DFT results

Task: estimate the r2SCAN ΔSCF result for Ge on Si's site next to O on C's site in 4H-SiC in P63mc (4H polytype, charge +2, on the C site with 4 Si at 1.88 to 1.90 Å and the Si site with 4 C at 1.89 to 1.90 Å, atom: C with 3 Si at 1.88 to 1.92 Å and 1 Ge at 1.90 Å, 1.9 Å from the defect) (remark: such values missed their lab check).
Answer: C 1s binding energy shift with respect to the corresponding site in the pristine bulk 1.13 eV, C 1s binding energy minus its site-averaged value in the defect-free lattice 1.15 eV, initial-state C 1s binding-energy shift with respect to the corresponding site in the pristine crystal 1.24 eV and core-hole screening component of the carbon 1s XPS chemical shift vs. the same crystallographic site in the defect-free crystal -0.11 eV

Task: estimate the HSE06 ΔSCF on r2SCAN+rVV10 geometries result for a C atom (in C5H9O2; bonded to 3 H and C; one of 2 alike) of reacted acetylacetone (enol) (turned into C5H9O2 (with H from the slab, on Si)) on hydrogen-passivated Si0.5Ge0.5(100)-2×1 surface (one H on each dimer atom) (adsorbate coverage of 0.82 per nm²) (remark: not checked against measurements; one random arrangement of the alloy; other products may be lower).
Answer: C 1s chemical shift relative to C bonded to 3 H and C in gas-phase Hacac, mean of 2 such atoms -1.86 eV

Q: What does PBEsol ΔSCF on HSE06 geometries give for a C atom (bonded to 1 H at 1.08 Å and 3 Si at 1.86 to 1.87 Å; bonded to the added H; 3.9 Å into the 4H-SiC from the interface at the Si face (0001) of 4H-SiC) at a Si vacancy with added 3 H (charge 0; spin moment 1 μB; 3.1 Å into the 4H-SiC from the interface at the Si face (0001) of 4H-SiC) in a stack of SiO2 on the polar faces of 4H-SiC (remark: atoms' shifts narrowly missed their lab check; one small model of the interface; the mean of any spin-split line)?
A: The XPS binding-energy shift of C 1s from the same atom's defect-free value is -0.02 eV.

Task: estimate the HSE06 ΔSCF on r2SCAN+rVV10 geometries result for a C atom (bonded to H and 2 C; one of 5 alike) of intact adsorbed aniline on bare Ge(100), with buckled dimers (p(2×2)) (coverage 0.78 per nm²) (remark: not checked against measurements; less sure, as electrons probably drifted into a level that the hole pulls down).
Answer: core-level C 1s binding-energy shift relative to C bonded to H and 2 C in gaseous aniline, a mean over 5 such atoms 0.04 eV

Q: What does r2SCAN ΔSCF on r2SCAN+rVV10 geometries give for a C atom (in CH3O; bonded to 3 H and O) of the adsorbed product of the step MeOH → OMe* + H* (MeOH dissociates at a bond to H) on GaAs(110) (clean surface) (adsorbate coverage of 0.74 per nm²) (remark: not checked against measurements; the product may have lower forms)?
A: The C 1s CLS (reference: C bonded to 3 H and O in gas-phase MeOH) is -2.09 eV, the initial-state part of the C 1s shift (relative to C bonded to 3 H and O in gaseous MeOH) is -0.13 eV and the final-state (screening) part of the C 1s shift (relative to C bonded to 3 H and O in gaseous MeOH) is -1.96 eV.

Q: What does PBEsol ΔSCF on r2SCAN+rVV10 geometries give for a C atom (in C9H23HfN3; bonded to H, N and C) of the adsorbed product of the step O-Hf(NEtMe)3* + O → O-Hf(NEtMe)2(NMeCHMe)* + OH (earlier: Hf(NEtMe)4 binds at O-H and loses NEtMe as HNEtMe) on monoclinic HfO2(-111) hydroxylated to 2.3 bridged and 2.3 terminal OH groups/nm² (adsorbate coverage of 0.76 per nm²) (remark: not checked against measurements; the product may have lower forms; about the mean of a spin-split line)?
A: The C 1s CLS relative to C bonded to 2 H, one N and one C in an isolated Hf(NEtMe)4 molecule is -1.26 eV.

Q: What does HSE06 ΔSCF on r2SCAN+rVV10 geometries give for a C atom (in a molecule with no bond to the surface; bonded to 2 H, C and Zn; one of 2 alike) of intact adsorbed ZnEt2 on α-cristobalite SiO2(101) with 2.4 OSiMe3 and 2.4 OH per nm² (coverage 0.61 per nm²) (remark: not checked against measurements; one of several forms of this termination)?
A: The core-level C 1s binding-energy shift relative to C bonded to 2 H, C and Zn in gaseous ZnEt2 is -1.26 eV.

Task: estimate the r2SCAN ΔSCF on r2SCAN+rVV10 geometries result for a C atom (bonded to 3 H and N; C-N 1.51 Å) of intact adsorbed SiMe3(NMe2) on AlN(0001) with 0.75 F per top-layer Al atom (adsorbate coverage of 1.00 per nm²) (remark: not checked against measurements; the slab has an unscreened polarization field; a bond of the surface opens).
Answer: ΔBE(C 1s) vs. C bonded to 3 H and 1 N in Me3SiNMe2(g) 0.40 eV, initial-state contribution to the C 1s core-level shift relative to C bonded to 3 H and N in gas-phase SiMe3(NMe2) 1.83 eV and C 1s final-state shift relative to C bonded to 3 H and N in gas-phase DMATMS -1.43 eV

Task: estimate the r2SCAN ΔSCF on r2SCAN+rVV10 geometries result for a C atom (bonded to 2 H, N and C; one of 3 alike) of intact adsorbed NEt3 on (-111)-oriented monoclinic ZrO2 after surface hydroxylation (4.5 × 10¹⁴ OH/cm² in bridging sites) (adsorbate coverage of 0.75 per nm²) (remark: not checked against measurements).
Answer: core-level C 1s binding-energy shift (relative to C bonded to 2 H, N and C in gaseous NEt3) -0.66 eV, initial-state part of the C 1s shift (relative to C bonded to 2 H, N and C in gaseous NEt3) 0.49 eV and final-state (screening) part of the C 1s shift (relative to C bonded to 2 H, N and C in gaseous NEt3) -1.15 eV

Task: estimate the PBEsol ΔSCF on r2SCAN+rVV10 geometries result for a C atom (in C6H5CoO; bonded to H, 2 C and Co; one of 5 alike) of the adsorbed product of the step CoCp(CO)2 → Co(C5H5)(CO)* + CO* on adsorbate-free Pd(111) (adsorbate coverage of 0.95 per nm²) (remark: not checked against measurements; may be in another magnetic state; the product may have lower forms).
Answer: core-level C 1s binding-energy shift (relative to C bonded to H, 2 C and Co in gaseous CoCp(CO)2, after adding the adsorbate-free surface's work function) -1.51 eV

Task: estimate the HSE06 ΔSCF on r2SCAN+rVV10 geometries result for a C atom (in a molecule with no bond to the surface; bonded to 3 C and Ru; one of 3 alike) of intact adsorbed (2,4-dimethylpentadienyl)(ethylcyclopentadienyl)ruthenium on β-Si3N4(0001) (6.0 NH2/nm², 6.0 NH/nm²) (adsorbate coverage of 0.67 per nm²) (remark: not checked against measurements).
Answer: core-level C 1s binding-energy shift (relative to C bonded to 3 C and Ru in gaseous Ru(EtCp)(dmpd), a mean over 3 such atoms) -0.53 eV

Task: estimate the r2SCAN ΔSCF on r2SCAN+rVV10 geometries result for a C atom (in C5HF6O2; bonded to 3 F and C; one of 2 alike) of reacted hexafluoroacetylacetone (enol) (split into C5HF6O2 (on Sn) and H (on O)) on clean rutile-SnO2(110) slab (adsorbate coverage of 0.78 per nm²) (remark: not checked against measurements; other products may be lower).
Answer: C 1s chemical shift relative to C bonded to 3 F and C in gas-phase Hhfac, mean of 2 such atoms -0.93 eV, initial-state part of the C 1s shift (relative to C bonded to 3 F and C in gaseous Hhfac, a mean over 2 such atoms) 0.25 eV and final-state (screening) part of the C 1s shift (relative to C bonded to 3 F and C in gaseous Hhfac, a mean over 2 such atoms) -1.18 eV